First-principles data

formula & case & method & remark & enthalpy change from the free reactants at 298 K [kJ mol⁻¹] \\
\hline
product complex of the gas-phase ligand exchange SiH(N(CH3)2)3 + Al(CH3)3 → Si(CH3)(N(CH3)2)3 + AlH(CH3)2 & calculated as a singlet & ωB97M-V//ωB97X-D3(BJ) & not checked against measurements & -99.2 \\
product complex of the gas-phase protolysis Co(tmeda)Cl2 + HI → Co(tmeda)ClI + HCl & quartet; tmeda: tetramethylethylenediamine & PBE0-D3(BJ)//ωB97X-D3(BJ) & not checked against measurements & -54.3 \\
product complex for the gas-phase ligand-exchange reaction Si(OCH3)4 + AlH3 → SiH(OCH3)3 + AlH2(CH3O) & calculated as a singlet & PW6B95-D3(BJ)//ωB97X-D3(BJ) & not checked against measurements & -130.1 \\
reactant complex of the gas-phase oxidative addition NbCp(CO)3 + NH3 → NbH(NH2)Cp(CO)3 & calculated as a singlet & ωB97M-V//ωB97X-D3(BJ) & not checked against measurements & -112.9 \\
encounter complex for gas-phase conversion of IrF6 and AlH(CH3)2 into IrHF5 and Al(CH3)2F by ligand exchange & 2S + 1 = 4 & PBE0-D3(BJ)//ωB97X-D3(BJ) & not checked against measurements; strong spin-orbit coupling is left out & -218.7 \\
the product complex of the gas-phase reaction Al(CH3CH(CH3)O)(CH3)2 + HOSiH2OSiH2OH → Al(OSiH2OSiH2OH)(CH3)2 + CH3CH(CH3)OH & singlet; second reactant: a molecular model of a pair of neighbouring silanols; surface modeled: silica & PW6B95-D3(BJ)//ωB97X-D3(BJ) & not checked against measurements & -157.2 \\
reactant complex of the gas-phase oxidative addition RhCp(CO) + H2O → RhHCp(OH)(CO) & calculated as a singlet & r2SCAN-D4//ωB97X-D3(BJ) & not checked against measurements & -79.1 \\
pre-reaction complex of the gas-phase addition MoOCl3 + H2O → Mo(OH)2Cl3 & spin-1/2 state & r2SCAN-D4//ωB97X-D3(BJ) & not checked against measurements & -85.5 \\
reactant complex of the gas-phase oxidative addition MoCp2 + SiH2Cl2 → Mo(SiH2Cl)Cp2Cl & spin triplet & PW6B95-D3(BJ)//ωB97X-D3(BJ) & not checked against measurements & -18.1 \\
product complex of the gas-phase reaction WF6 + Si(OOH)(OSiH3)3 → W(OOSi(OSiH3)3)F5 + HF & singlet; second reactant: a molecular model of a hydroperoxide; surface modeled: silica & PW6B95-D3(BJ)//ωB97X-D3(BJ) & not checked against measurements & -17.5 \\
product complex for the gas-phase ligand-exchange reaction NbF5 + SiH2Cl2 → NbClF4 + SiH2ClF & calculated as a singlet & PBE0-D3(BJ)//ωB97X-D3(BJ) & not checked against measurements & -36.0 \\
the reactant complex of the gas-phase abstraction Ru(dmbd)(CO)3 + CH3 → Ru(CH3C(CH2)C(CH2)CH2)(CO)3 + CH4 & doublet; dmbd: 2,3-dimethylbutadiene & ωB97M-V//ωB97X-D3(BJ) & not checked against measurements & -5.3 \\
encounter complex in the gas-phase silyl-transfer reaction between RuCl2(CO)3 and SiH4 yielding Ru(SiH3)Cl(CO)3 and HCl & calculated as a singlet & ωB97M-V//ωB97X-D3(BJ) & not checked against measurements & -69.7 \\
product complex for the gas-phase ligand-exchange reaction ZnCl2 + AlH(CH3)2 → ZnHCl + Al(CH3)2Cl & calculated as a singlet & r2SCAN-D4//ωB97X-D3(BJ) & not checked against measurements & -178.7 \\
an intermediate of the gas-phase protolysis RhCl(CO)2 + N2H4 → Rh(NH2NH)(CO)2 + HCl & singlet, whose only reacting bonds are the old H-N and the new Rh-N & PBE0-D3(BJ)//ωB97X-D3(BJ) & not checked against measurements & -69.2 \\
reactant complex of the gas-phase reaction MoO2Br2 + Si(OH)2(OSiH3)2 → MoO2(OSi(OH)(OSiH3)2)Br + HBr & singlet; second reactant: a molecular model of a geminal silanol; surface modeled: silica & PW6B95-D3(BJ)//ωB97X-D3(BJ) & not checked against measurements & -45.1 \\